Simulation summary

| Crystal | Symmetry | Method | Remark | Adsorption energy ΔE_ads of H2O dissociated into neighboring fragments, calculated with r2SCAN [eV] |
|---|---|---|---|---|
| orthorhombic FeWB (210) surface | No. 62 | r²SCAN | on (210), O next to Fe and W, H to B and W | -1.19 |